r²SCAN run on hexagonal Zr5Sn3S (space group P63/mcm) finished: bulk modulus K = 121 GPa
r²SCAN run on rhombohedral BiCdO3 (space group R3) finished: electronic contribution to the dielectric constant from r2SCAN = 6.07
r2SCAN+rVV10 run on orthorhombic Sc3Sb2Te (space group Immm) finished: calculated density = 5.57 g cm⁻³, E_compound − E_competing phases = 14 meV per atom, cohesive energy E_c = 4.68 eV per atom, total DOS at the Fermi energy = 0.37 per eV per atom
GGA-PBEsol run on CoNi7Si8 (space group P-1), (100) surface, no spin finished: work function = 4.68 eV
r²SCAN run on trigonal Ba6PtTi5O18 (space group P3m1) finished: calculated density = 6.41 g cm⁻³, E_compound − E_competing phases = -5 meV per atom, cohesive energy E_c = 6.22 eV per atom
r²SCAN run on tetragonal ThGeTe (space group I4/mmm) finished: atomic volume = 27.4 A^3/atom
r²SCAN run on monoclinic Co2Ir(101) surface (space group Cm) finished: surface energy γ = 2.32 J/m2
r2SCAN+rVV10 run on La2YO3 (space group P-3m1) finished: shear elastic modulus = 74 GPa, elastic modulus = 189 GPa
r²SCAN run on RhRuO4 (space group Cmmm) finished: calculated density = 7.13 g cm⁻³, E_compound − E_competing phases = -9 meV per atom, cohesive energy E_c = 4.95 eV per atom, total DOS at the Fermi energy = 0.24 per eV per atom
r2SCAN+rVV10 run on orthorhombic TaV3C2(001) surface (space group Imma) finished: surface energy γ = 3.50 J/m2
r²SCAN run on orthorhombic ordered Mg0.5Zn0.5O (space group Pmc21) finished: flatness of the Wulff polyhedron = 1.08, ⟨γ⟩_Wulff = 1.43 J/m2
r²SCAN run on LiHgAsO4 (space group Cmcm) finished: atomic volume = 12.5 A^3/atom
r²SCAN run on L21 ScCu2In finished: magnetization M = 0.00 Bohr magnetons per atom
HSE06 (on a learned potential's structures, which DFT didn't relax again where its forces were small, with any size correction from that potential's own relaxations, and in HSE06's lattice) run on GdAlO3 perovskite (space group Pnma) finished: lowest barrier to long-range interstitial Cu migration with the HSE06 hybrid functional = 0.604 eV
HSE run on monoclinic In2V2O7 (space group C2/m) finished: computed smallest direct band-gap energy E_g,dir = 2.52 eV, calculated density = 5.05 g cm⁻³, E_compound − E_competing phases = 17 meV per atom
r2SCAN+rVV10 run on CdI2-type VI2 (space group P-3m1) finished: maximum magnetic moment on an individual atom = 2.63 μ_B, magnetisation μ_0M = 0.00 T, FM stabilisation energy against the most favourable competing order = -7 meV per magnetic atom
r²SCAN run on monoclinic Ti3MoB4 (space group Pm) finished: magnetization M = 0.00 Bohr magnetons per atom
HSE run on monoclinic MgBe2Se3 (space group Cc) finished: E_f = -1.05 eV per atom
r2SCAN+rVV10 run on orthorhombic Ca3Au2Bi2(001) surface (space group Immm) finished: surface energy γ = 0.54 J/m2
r²SCAN run on Fe3In2 (space group R-3m) finished: atomic volume = 16.3 A^3/atom
r²SCAN run on orthorhombic Hf2B3 (space group Cmcm), interstitial Ni (Ni(i)) (remark: with one B atom pushed out of its site, with the framework broken) finished: binding energy of a single interstitial Ni atom = -3.96 eV
r²SCAN run on tetragonal LaIrSiN (space group P4/nmm) finished: atomic volume = 16.6 A^3/atom
r²SCAN run on orthorhombic Cu9Ag(111) surface (space group Pmmm) finished: surface energy γ = 1.49 J/m2
r²SCAN run on TiO2-II (space group Pbcn) finished: calculated density = 4.33 g cm⁻³, E_compound − E_competing phases = 8 meV per atom, cohesive energy E_c = 6.77 eV per atom [measured: density = 4.329 g/cm³ (TiO2 II (α-PbO2 type)); TiO2 (phase not stated): cohesive energy = 1913 kJ/mol (standard enthalpy of atomisation at 298 K)]
DD-r2SCANH with spin-orbit coupling run on HgCdO2 (space group C2/m) finished: excess of the smallest direct bandgap over the fundamental bandgap at the DD-r2SCANH level = 0.02 eV
r²SCAN run on Hf3Ag4Ga4 (space group Immm) finished: calculated density = 10.57 g cm⁻³, E_compound − E_competing phases = 186 meV per atom, cohesive energy E_c = 4.01 eV per atom, total DOS at the Fermi energy = 0.31 per eV per atom
r2SCAN+rVV10 run on rhombohedral InGeSe (space group R-3m) finished: hydrogenic donor binding energy = 6.2 meV, effective Bohr radius of a hydrogenic donor = 101.6 Å, static relative permittivity ε_r screening a point charge = 11.4
r²SCAN run on orthorhombic CoRuO4(310) surface (space group Cmmm) finished: surface energy γ = 1.42 J/m2
r2SCAN+rVV10 run on α-scandium, nonmagnetic calculation finished: E_f = 0.04 eV per atom
r²SCAN run on monoclinic ScZr2N3 (space group C2/m) finished: atomic volume = 11.8 A^3/atom
r²SCAN run on monoclinic NiPtGe2(011) surface (space group P21/m), nonmagnetic calculation finished: surface energy γ = 1.14 J/m2
r²SCAN run on orthorhombic Sr3Zn4Ge4(017) surface (space group Immm) finished: surface energy γ = 0.80 J/m2